First-principles data

[HSE06] tetragonal AgF8LiU (I-4m2) (remark: doubtful: the cell and its end members may not have kept one structure): energy of mixing from Ag2UF8 and Li2UF8 in the I4/mmm structure = 27.61 meV/atom